First-principles data

r2SCAN+D4 predicts that AuPS2 [Cm, No. 8] (+0.8% uniaxial deformation along [001]) has a volume of 21.8 Å³/atom. HSE12s+SOC predicts that LaAu5Zn [I-4m2, No. 119] has a volume of 19.6 Å³/atom.